- Al1 In1 P2 (space group P-4m2), Au at an interstitial site, atoms exchanged with reservoirs of the pure elements: HSE06 (remark: a lower state may be missing; not checked against measurements) formation energy with the Fermi level at midgap 2.19 eV, lowest-formation-energy charge state at midgap 1 e, E_f(q = +1, EF = E_VBM) 1.06 eV, E_f(q = 0, EF = E_VBM) 2.71 eV, E_f(q = -1, EF = E_VBM) 4.42 eV
- Al1 As8 Ga7 (space group F-43m), Ta-on-Al substitution, chemically ordered alloy, elemental reservoirs (Δμi = 0 for all species): rev-vdW-DF2 with HSE06 band edges (remark: not checked against measurements) formation energy with the Fermi level at midgap 2.96 eV, lowest-formation-energy charge state at midgap 1 e